Simulation summary

Q: What does r²SCAN give for the (1 0 0) HgCd2Te3 surface (Pmn2_1) (4.6 Å thick layer)?
A: The VBM depth below vacuum is 5.47 eV.

Q: What does PBEsol give for Pb5Se2Te3 (Immm)?
A: The average volume per atom is 31.4 Å^3/atom.

Task: estimate the HSE03 result for the (0 1 0) SnAu3Mg2Sr3 surface (Amm2) (13.5 Å thick layer).
Answer: work function φ 2.80 eV

Q: What does PBEsol give for Pt incorporated on the Pd sublattice in L21 InPd2Sc (1 out of 16)?
A: The substitutional energy is -0.24 eV.

Task: estimate the LDA result for IrCa2Sr (Cmcm).
Answer: density of states within about 0.2 eV of the Fermi energy 0.565 states/eV per atom

Q: What does PBEsol give for the (10-10) facet of HgPo (mercury polonide) (P3_121) (9.3 Å thick layer)?
A: The work function φ is 4.56 eV.

Q: What does HSE06 give for a neutral Te antisite on the Bi site in Bi2Sr2O2Te3 (C2/m) (27 atoms per supercell)?
A: The calculated maximum gap around the Fermi energy is 0.691 eV and the calculated electronic gap between occupied and empty levels is 0.000 eV.

Q: What does BEEF-vdW give for AlCo2Ge (Fm-3m)?
A: The density of states within about 0.4 eV of the Fermi energy is 0.436 states/eV per atom, the spin polarisation near the Fermi level is 25.20 % and the maximum spin magnetic moment on a single atom is 0.653 μB.

Task: estimate the r²SCAN result for Ti2SiGe3 (C2).
Answer: average volume per atom 15.4 Å^3/atom

Task: estimate the PBEsol result for Ni2RhTa (P4/mmm).
Answer: Debye temperature from elastic constants 443.8 K

Q: What does r²SCAN give for a neutral N antisite on the P site in Ga3BN3P (P3m1) (32 atoms per supercell)?
A: The mean outward relaxation of the nearest neighbours around the defect is -0.180 angstrom and the greatest distance moved by any host atom is 0.216 angstrom.

Q: What does PBEsol give for Ag6LaSr2 (P6/mmm)?
A: The density of states within about 0.2 eV of the Fermi energy is 0.522 states/eV per atom, the VRH shear modulus G is 18.39 GPa, the Hill-averaged Young's modulus is 49.21 GPa, the elastic stiffness coefficient c11 is 97.06 GPa, the elastic stiffness coefficient c12 is 64.72 GPa and the elastic stiffness coefficient c13 is 33.15 GPa.

Task: estimate the r²SCAN result for a substitutional Ni dopant in hcp iron (1 out of 36).
Answer: density of states within about 0.4 eV of the Fermi energy 0.939 states/eV per atom, spin polarisation near the Fermi level -71.58 %, net spin magnetisation per cell 96.45 μB and maximum spin magnetic moment on a single atom 2.878 μB

Task: estimate the PBEsol+DMFT result for Sn3FeCa (I4mm).
Answer: maximum long-time d-shell magnetic moment in the paramagnetic phase 0.972 μB and maximum equal-time d-shell moment 1.944 μB

Q: What does vdW-DF3-opt2 give for the (0 0 1) Ga2PtZr surface (Pnma) (19.7 Å thick layer) (remark: doubtful: it includes the strain energy of another functional's geometry)?
A: The surface energy is 1.99 J/m2.

Q: What does SOGGA give for As incorporated on the Pb sublattice (site 1 of 2) in Pb3O4 (red lead) (Pbam) (1 out of 12) (remark: doubtful: it includes the strain energy of another functional's geometry)?
A: The substitutional energy is -0.65 eV.

Q: What does PBEsol+D3(BJ)-ATM+SOC give for the (1 0 0) MoUC2 surface (Pnma) (11.2 Å thick layer)?
A: The density of states within about 0.2 eV of the Fermi energy is 1.329 states/eV per atom.

Task: estimate the PET-MAD-S 1.6+D3(BJ) (machine-learned potential) result for HfSn2S5Se (Cm).
Answer: VRH shear modulus G 21.21 GPa, Hill-averaged Young's modulus 53.16 GPa, maximum zone-centre phonon frequency ω_max of the modelled cell 334.1 cm-1, mixing energy relative to Hf3S5Se and Sn3S5Se in the Cm structure 16.21 meV atom⁻¹ and Poisson's ratio (Hill) 0.253

Q: What does r2SCAN+D3(BJ)-ATM give for an atomically thin sheet of Hf3S4SeTe (Cm) (1L)?
A: The ΔE_f is -1.61 eV per atom.

Q: What does LDA give for an atomically thin sheet of MnPbBr4 (P2/m) (3 layers thick)?
A: The maximum spin magnetic moment on a single atom is 4.339 μB.

Task: estimate the SCAN+rVV10 result for Rb incorporated on the Cs sublattice in PbMgKCs (P2_1/m) (Rb doping level: 25%).
Answer: calculated electronic gap between occupied and empty levels 0.034 eV

Q: What does GAM give for Al2AsSb (I-42d)?
A: The ΔE_f is 0.29 eV per atom.

Q: What does LDA give for the (1 0 0) NiMnSrAs2 surface (I-4m2) (4.0 Å thick layer)?
A: The density of states within about 0.2 eV of the Fermi energy is 0.227 states/eV per atom, the spin polarisation near the Fermi level is 81.24 % and the maximum spin magnetic moment on a single atom is 3.256 μB.

Task: estimate the r2SCAN+D3(BJ) result for a neutral Pd vacancy in Au3Pd2La2 (C2/m) (28-atom cell, chemical potentials of the pure elements).
Answer: formation enthalpy 1.16 eV